{"compound": "Y2Mg3Ag", "space_group": "Pmm2, no. 25", "method": "r²SCAN", "partial DOS of Y 4d states at EF per eV and Y atom": 1.53, "partial DOS of Ag 4d states at EF per eV and Ag atom": 0.058}
{"compound": "Sr2Pt4In3Bi", "space_group": "P-4m2, no. 115", "method": "r²SCAN", "partial DOS of Sr 4d states at EF per eV and Sr atom": 0.29, "partial DOS of Pt 5d states at EF per eV and Pt atom": 0.24, "partial DOS of In 5s states at EF per eV and In atom": 0.084, "partial DOS of In 5p states at EF per eV and In atom": 0.39, "partial DOS of Bi 6s states at EF per eV and Bi atom": 0.048, "partial DOS of Bi 6p states at EF per eV and Bi atom": 0.41}
{"compound": "Ba3Al2SnGe", "space_group": "Imm2, no. 44", "method": "r²SCAN", "partial DOS of Ba 5d states at EF per eV and Ba atom": 0.51, "partial DOS of Al 3p states at EF per eV and Al atom": 0.25, "partial DOS of Sn 5s states at EF per eV and Sn atom": 0.006, "partial DOS of Sn 5p states at EF per eV and Sn atom": 0.14, "partial DOS of Ge 4s states at EF per eV and Ge atom": 0.008, "partial DOS of Ge 4p states at EF per eV and Ge atom": 0.14}
{"compound": "V3Ir2Ga3", "space_group": "P-62m, no. 189", "method": "r²SCAN", "partial DOS of V 3d states at EF per eV and V atom": 1.07, "partial DOS of Ir 5d states at EF per eV and Ir atom": 0.38, "partial DOS of Ga 4s states at EF per eV and Ga atom": 0.017, "partial DOS of Ga 4p states at EF per eV and Ga atom": 0.16}
{"compound": "InSn4", "space_group": "Cmmm, no. 65", "method": "r²SCAN", "partial DOS of In 5s states at EF per eV and In atom": 0.075, "partial DOS of In 5p states at EF per eV and In atom": 0.42, "partial DOS of Sn 5s states at EF per eV and Sn atom": 0.076, "partial DOS of Sn 5p states at EF per eV and Sn atom": 0.38}
{"compound": "HfPt5", "space_group": "Cmmm", "method": "r²SCAN", "partial DOS of Hf 5d states at EF per eV and Hf atom": 0.23, "partial DOS of Pt 5d states at EF per eV and Pt atom": 0.63}
{"compound": "YTaRh2", "space_group": "P4/mmm, no. 123", "method": "r²SCAN", "partial DOS of Y 4d states at EF per eV and Y atom": 0.98, "partial DOS of Ta 5d states at EF per eV and Ta atom": 0.76, "partial DOS of Rh 4d states at EF per eV and Rh atom": 0.49}
{"compound": "Y4CuAg", "space_group": "P4/mmm, no. 123", "method": "r²SCAN", "partial DOS of Y 4d states at EF per eV and Y atom": 0.88, "partial DOS of Cu 3d states at EF per eV and Cu atom": 0.15, "partial DOS of Ag 4d states at EF per eV and Ag atom": 0.071}
{"compound": "Ca3AuGa3", "space_group": "C2/m, no. 12", "method": "r²SCAN", "partial DOS of Ca 3d states at EF per eV and Ca atom": 0.50, "partial DOS of Au 5d states at EF per eV and Au atom": 0.11, "partial DOS of Ga 4s states at EF per eV and Ga atom": 0.034, "partial DOS of Ga 4p states at EF per eV and Ga atom": 0.86}
{"compound": "Gd3Rh2Ag", "space_group": "P4/mmm", "method": "r²SCAN", "partial DOS of Gd 5d states at EF per eV and Gd atom": 0.60, "partial DOS of Gd 4f states at EF per eV and Gd atom": 0.036, "partial DOS of Rh 4d states at EF per eV and Rh atom": 0.44, "partial DOS of Ag 4d states at EF per eV and Ag atom": 0.052}
{"compound": "LaRhPdGa2", "space_group": "P4/nmm", "method": "r²SCAN", "partial DOS of La 5d states at EF per eV and La atom": 0.67, "partial DOS of La 4f states at EF per eV and La atom": 0.073, "partial DOS of Rh 4d states at EF per eV and Rh atom": 0.22, "partial DOS of Pd 4d states at EF per eV and Pd atom": 0.19, "partial DOS of Ga 4s states at EF per eV and Ga atom": 0.038, "partial DOS of Ga 4p states at EF per eV and Ga atom": 0.41}
{"compound": "Sr5InSi2", "space_group": "I4/mcm", "method": "r²SCAN", "partial DOS of Sr 4d states at EF per eV and Sr atom": 0.23, "partial DOS of In 5s states at EF per eV and In atom": 0.003, "partial DOS of In 5p states at EF per eV and In atom": 0.62, "partial DOS of Si 3p states at EF per eV and Si atom": 0.50}
{"compound": "TbIrIn", "space_group": "P-62m, no. 189", "method": "r²SCAN", "partial DOS of Tb 5d states at EF per eV and Tb atom": 0.64, "partial DOS of Ir 5d states at EF per eV and Ir atom": 0.46, "partial DOS of In 5s states at EF per eV and In atom": 0.045, "partial DOS of In 5p states at EF per eV and In atom": 0.55}
{"compound": "ordered CaRuGe0.5Si0.5", "space_group": "P4mm, no. 99", "method": "r²SCAN", "partial DOS of Ca 3d states at EF per eV and Ca atom": 0.16, "partial DOS of Ru 4d states at EF per eV and Ru atom": 0.42, "partial DOS of Ge 4s states at EF per eV and Ge atom": 0.012, "partial DOS of Ge 4p states at EF per eV and Ge atom": 0.28, "partial DOS of Si 3p states at EF per eV and Si atom": 0.27}
{"compound": "Nb2Ni2Sn", "space_group": "P4_2/mnm, no. 136", "method": "r²SCAN", "partial DOS of Nb 4d states at EF per eV and Nb atom": 1.13, "partial DOS of Ni 3d states at EF per eV and Ni atom": 0.55, "partial DOS of Sn 5s states at EF per eV and Sn atom": 0.031, "partial DOS of Sn 5p states at EF per eV and Sn atom": 0.16}
{"compound": "W2RhIr", "space_group": "Pmm2, no. 25", "method": "r²SCAN", "partial DOS of W 5d states at EF per eV and W atom": 0.70, "partial DOS of Rh 4d states at EF per eV and Rh atom": 0.42, "partial DOS of Ir 5d states at EF per eV and Ir atom": 0.39}
{"compound": "Mn3Cr5O16", "space_group": "Cm, no. 8", "method": "r²SCAN+U", "partial DOS of Mn 3d states at EF per eV and Mn atom": 0.051, "partial DOS of Cr 3d states at EF per eV and Cr atom": 0.55, "partial DOS of O 2p states at EF per eV and O atom": 0.21}
{"compound": "VMnRu4Si2", "space_group": "R-3m, no. 166", "method": "r²SCAN", "partial DOS of V 3d states at EF per eV and V atom": 0.58, "partial DOS of Mn 3d states at EF per eV and Mn atom": 0.44, "partial DOS of Ru 4d states at EF per eV and Ru atom": 0.36, "partial DOS of Si 3p states at EF per eV and Si atom": 0.052}
{"compound": "Ag3Au12Al", "space_group": "P4/mmm, no. 123", "method": "r²SCAN", "partial DOS of Ag 4d states at EF per eV and Ag atom": 0.037, "partial DOS of Au 5d states at EF per eV and Au atom": 0.10, "partial DOS of Al 3p states at EF per eV and Al atom": 0.45}
{"compound": "ZrAsP", "space_group": "P4/nmm", "method": "r²SCAN", "partial DOS of Zr 4d states at EF per eV and Zr atom": 0.35, "partial DOS of As 4s states at EF per eV and As atom": 0.025, "partial DOS of As 4p states at EF per eV and As atom": 0.36, "partial DOS of P 3p states at EF per eV and P atom": 0.21}
{"compound": "CrNi5Rh2", "space_group": "Pbam, no. 55", "method": "r²SCAN", "partial DOS of Cr 3d states at EF per eV and Cr atom": 1.11, "partial DOS of Ni 3d states at EF per eV and Ni atom": 1.17, "partial DOS of Rh 4d states at EF per eV and Rh atom": 0.86}
{"compound": "Rb7Au4H", "space_group": "C2/m, no. 12", "method": "r²SCAN", "partial DOS of Au 5d states at EF per eV and Au atom": 0.012, "partial DOS of H 1s states at EF per eV and H atom": 0.053}
{"compound": "La6Al3S14", "space_group": "P3", "method": "r²SCAN", "partial DOS of La 5d states at EF per eV and La atom": 0.042, "partial DOS of La 4f states at EF per eV and La atom": 0.043, "partial DOS of Al 3p states at EF per eV and Al atom": 0.017, "partial DOS of S 3p states at EF per eV and S atom": 0.58}
{"compound": "ScPt", "space_group": "Pnma, no. 62", "method": "r²SCAN", "partial DOS of Sc 3d states at EF per eV and Sc atom": 0.69, "partial DOS of Pt 5d states at EF per eV and Pt atom": 0.10}